regular interfacial Si-N bond at polar 4H-SiC faces covered by nitrided SiO₂, 1.6 Å into the amorphous SiO2 from interface 1, the Si face, (0001), of 4H-SiC against nitrided SiO2, total charge 0, reaction: Si-N + H2O → Si-OH + H-N by r2SCAN + harmonic transition-state theory (remark: one path at one site in one model; may include a change elsewhere in the stack; only H's modes are counted; no tunnelling; not checked against measurements) -> H/D KIE for the forward step at 125 °C 3.6, H/D KIE for the forward step at 400 °C 2.3, reverse H/D kinetic isotope effect at 125 °C 3.1, reverse H/D kinetic isotope effect at 400 °C 2.1
As dangling bond backed by one As atom, one Ga atom and one In atom near the Al₂O₃ interface with the As-terminated (001) face of In₀.₅Ga₀.₅As, 1.4 Å into the In0.5Ga0.5As from interface 2, the lower As-terminated (001) face of In0.5Ga0.5As against Al2O3, total charge 0, reaction: As-H → H in one of that atom's back bonds by r2SCAN + harmonic transition-state theory (remark: one path at one site in one model; the bonds that change differ from those named; the reactants have a lower arrangement; only H's modes are counted; no tunnelling; not checked against measurements) -> H/D KIE for the forward step at 125 °C 2.2, H/D KIE for the forward step at 400 °C 1.7
a Si dangling bond (backed by three O) near the interface of SiO2 on Si0.5Ge0.5(001) strained to Si, 3.6 Å into the amorphous SiO2 from interface 2, total charge 0, reaction: Si-H + HF → Si-F + H2 by r2SCAN + harmonic transition-state theory (remark: one path at one site in one model; the reactants have a lower arrangement; only H's modes are counted; no tunnelling; not checked against measurements) -> H/D KIE for the forward step at 125 °C 3.5, H/D KIE for the forward step at 400 °C 2.3
regular Si-O bond near the interface of HfO₂/SiO₂ on Si(110), 1.0 Å into the amorphous SiO2 from interface 1, the upper (110) face of Si against SiO2, total charge 0, reaction: among the atoms of Si-O + HF, a step that breaks O-H and F-H and forms O-H, Si-F, O-Hf and Si-F by r2SCAN + harmonic transition-state theory (remark: one path at one site in one model; a more direct path may be much lower; only H's modes are counted, with one too many at the saddle; no tunnelling; not checked against measurements) -> H/D KIE for the forward step at 125 °C 1.4, H/D KIE for the forward step at 400 °C 1.1, reverse H/D kinetic isotope effect at 125 °C 2.6, reverse H/D kinetic isotope effect at 400 °C 1.7